XeF2 on clean Si0.5Ge0.5(100)-p(2×2) with buckled dimers, coverage 0.82 per nm², reacted: split into Xe (unbound) and 2 × F (on Si), 2 Xe-F bonds opened / r2SCAN+rVV10 (remark: one random arrangement of the alloy) / net Bader charge on the adsorbate's original atoms: -1.76 e / vacuum level shift on adsorption: 0.22 eV